Calculated properties

Calculations on conduction electrons in La<sub>3</sub>CuGeS<sub>7</sub> (P6<sub>3</sub>) with r²SCAN + spin-orbit coupling yield a highest power factor over relaxation time (300 K) of 11 ×10¹⁰ W/(m K² s), a highest power factor over relaxation time (600 K) of 23 ×10¹⁰ W/(m K² s) and a highest power factor over relaxation time (900 K) of 26 ×10¹⁰ W/(m K² s).
With r²SCAN, we obtain for Cs3NpO4(OH)2·3H2O (C2/c) a vibrational free energy (50 K) of 148 meV/atom, a vibrational free energy (100 K) of 145 meV/atom, a vibrational free energy (200 K) of 132 meV/atom, a vibrational free energy (298 K) of 112 meV/atom, a vibrational free energy (600 K) of 22 meV/atom and a vibrational free energy (1000 K) of -143 meV/atom.
Calculations on BaLa2In2S7 (Pbam) with r²SCAN + spin-orbit coupling yield a undoped Seebeck coefficient (900 K) of -743 μV/K.
With r²SCAN, we obtain for Na<sub>5</sub>Sm<sub>4</sub>Si<sub>4</sub>O<sub>16</sub>F (I-4) (remark: signs depend on the cell's orientation) a Pockels coefficient (r63) of 0.28 pm/V, a Pockels coefficient (r41) of 0.23 pm/V, a Pockels coefficient (r51) of 0.04 pm/V and a Pockels coefficient (r13) of -0.04 pm/V.
With HSE06, we obtain for BaYFe<sub>2</sub>O<sub>5</sub> (P4/mmm) an electronic permittivity of 7.93, a refractive index of 2.82, a birefringence of 1.240, a reflectance below the gap of 0.226 and an electronic polarisability of 19.2 Å³ per formula unit.
With r²SCAN + spin-orbit coupling, we obtain for holes in Li<sub>16</sub>Ta<sub>2</sub>ON<sub>8</sub> (R-3) a Seebeck coefficient at 300 K (doping 1e+18 per cm³) of 768 μV/K, a Seebeck coefficient at 300 K (doping 1e+19 per cm³) of 569 μV/K, a Seebeck coefficient at 300 K (doping 1e+20 per cm³) of 371 μV/K and a Seebeck coefficient at 300 K (doping 1e+21 per cm³) of 175 μV/K.
Calculations on PtSnS<sub>4</sub> (C2/m) (at 600 K) with r²SCAN+rVV10 yield a median speed (heat carriers along the best direction) of 2.9 km/s and a median lifetime (heat carriers along the best direction) of 15 ps.
Calculations on SrRh<sub>2</sub>Ge<sub>2</sub> (I4/mmm) with r²SCAN yield a resistivity at 300 K of 15.0 μΩ cm.
With r²SCAN+rVV10, we obtain for FeTaTe3 (P21/m) (at 600 K) a lattice thermal conductivity (a) of 0.79 W/(m K), a lattice thermal conductivity (b) of 3.6 W/(m K) and a lattice thermal conductivity (c) of 2.3 W/(m K).
Calculations on holes in Cu<sub>3</sub>VTe<sub>2</sub>Se<sub>2</sub> (Cmm2) with r²SCAN + spin-orbit coupling (remark: The undoped crystal's own electrons and holes change the coefficient by 10 μV/K or more up to 10¹⁸ per cm³ at 600 K and up to 10¹⁹ at 900 K, and the second set's often at heavier doping and lower temperature too. Those values hang on the gap, and on giving electrons and holes the same relaxation time. r2SCAN usually makes a gap too narrow) yield a Seebeck coefficient at 900 K (doping 1e+18 per cm³) of 315 μV/K, a Seebeck coefficient at 900 K (doping 1e+19 per cm³) of 371 μV/K, a Seebeck coefficient at 900 K (doping 1e+20 per cm³) of 248 μV/K and a Seebeck coefficient at 900 K (doping 1e+21 per cm³) of 120 μV/K.
Calculations on CuCo3(PO4)4 (Pm) (at 300 K) with r²SCAN+U yield a frequency below which heat is carried (50%) of 69 cm-1 and a frequency below which heat is carried (90%) of 183 cm-1.
With r²SCAN+U and HSE06, we obtain for SrCaCrF7 (Pnma) a highest polar longitudinal frequency of 636 cm-1.
Calculations on AgCd<sub>2</sub>AlS<sub>4</sub> (I-42m) with r²SCAN yield a mean linear thermal expansion at 300 K of 5.3 ppm/K, a mean linear thermal expansion from 300 to 1000 K of 6.1 ppm/K, a fully quasi harmonic thermal expansion at 300 K of 5.5 ppm/K, a mean Gruneisen parameter at 300 K of 0.63, a thermal pressure at 300 K of 1.0 MPa/K and a zero point swelling of 0.47 % of volume.
With HSE06 + spin-orbit coupling, we obtain for conduction electrons in Sr<sub>3</sub>Al<sub>2</sub>N<sub>4</sub> (Pnna) a highest power factor over relaxation time (300 K) of 2.4 ×10¹⁰ W/(m K² s), a highest power factor over relaxation time (600 K) of 6.5 ×10¹⁰ W/(m K² s) and a highest power factor over relaxation time (900 K) of 11 ×10¹⁰ W/(m K² s).
With r²SCAN, we obtain for strontium dialuminate (Pmn2<sub>1</sub>) a formation energy of -3.25 eV per atom.
Experimentally, WSb2O6 (tungstibite, P21212) has a refractive index of 2.4 (single crystal, at 589 nm, middle principal value). Calculations on WSb<sub>2</sub>O<sub>6</sub> (P-1) with HSE06 yield an electronic permittivity of 5.06, a refractive index of 2.25, a birefringence of 0.205, a reflectance below the gap of 0.148 and an electronic polarisability of 17.6 Å³ per formula unit.
With r²SCAN, we obtain for CsGeB<sub>3</sub>O<sub>7</sub> (Pna2<sub>1</sub>) a largest Pockels coefficient of 1.60 pm/V, a largest n3r of 6.68 pm/V and a largest n3r over the permittivity along the field of 1.25 pm/V.
Calculations on Sr<sub>8</sub>CaP<sub>6</sub> (R-3) with r²SCAN + spin-orbit coupling (remark: The undoped crystal's own electrons and holes change the coefficient by 10 μV/K or more up to 10¹⁸ per cm³ at 900 K, and the second set's often at heavier doping and lower temperature too. Those values hang on the gap, and on giving electrons and holes the same relaxation time. r2SCAN usually makes a gap too narrow. HSE06 gives these bands a gap of 1.23 eV) yield a undoped carriers of each sign (600 K) of 7.2e+15 per cm³ and a undoped carriers of each sign (900 K) of 2.8e+17 per cm³.
With r²SCAN+rVV10, we obtain for chalcopyrite-ordered InGaAs<sub>2</sub> (at 300 K) a median free path (heat carriers) of 270 nm, a median speed (heat carriers) of 2.4 km/s and a median lifetime (heat carriers) of 100 ps.
With r²SCAN+rVV10 and r²SCAN, we obtain for NaYSe<sub>2</sub> (R-3m) a strongest infrared line of 156 cm-1, a strongest infrared line's intensity of 797 km/mol, a total infrared intensity of 1052 km/mol and a highest polar longitudinal frequency of 244 cm-1.
With r²SCAN+U, we obtain for delafossite copper(I) ferrite (R-3m) a rms displacement at 298 K (Cu, c) of 0.064 Å, a rms displacement at 298 K (Cu, perpendicular to c) of 0.129 Å, a rms displacement at 298 K (Fe, c) of 0.086 Å, a rms displacement at 298 K (Fe, perpendicular to c) of 0.066 Å, a rms displacement at 298 K (O, c) of 0.068 Å and a rms displacement at 298 K (O, perpendicular to c) of 0.079 Å.
With HSE06 + spin-orbit coupling, we obtain for conduction electrons in rubidium beryllium borate fluoride (R32) a Seebeck coefficient at 900 K (doping 1e+18 per cm³) of -559 μV/K, a Seebeck coefficient at 900 K (doping 1e+19 per cm³) of -362 μV/K and a Seebeck coefficient at 900 K (doping 1e+20 per cm³) of -176 μV/K.
With r²SCAN + spin-orbit coupling, we obtain for holes in CuP<sub>10</sub> (P-1) (remark: The undoped crystal's own electrons and holes change the coefficient by 10 μV/K or more up to 10¹⁸ per cm³ at 900 K, and the second set's often at heavier doping and lower temperature too. Those values hang on the gap, and on giving electrons and holes the same relaxation time. r2SCAN usually makes a gap too narrow. HSE06 gives these bands a gap of 1.67 eV) a Seebeck coefficient at 600 K (doping 1e+18 per cm³) of 665 μV/K, a Seebeck coefficient at 600 K (doping 1e+19 per cm³) of 467 μV/K, a Seebeck coefficient at 600 K (doping 1e+20 per cm³) of 267 μV/K and a Seebeck coefficient at 600 K (doping 1e+21 per cm³) of 61 μV/K.
Calculations on conduction electrons in GeAsSe (C2/m) with HSE06 + spin-orbit coupling yield a Seebeck coefficient at 600 K (doping 1e+18 per cm³) of -631 μV/K, a Seebeck coefficient at 600 K (doping 1e+19 per cm³) of -434 μV/K, a Seebeck coefficient at 600 K (doping 1e+20 per cm³) of -243 μV/K and a Seebeck coefficient at 600 K (doping 1e+21 per cm³) of -82 μV/K.